DFT results

aluminum scandium oxide (AlScO$_3$) in C2/m was studied in r2SCAN meta-GGA (remark: doubtful), where its hole mass (harmonic mean over directions) equals 2.411 m_e.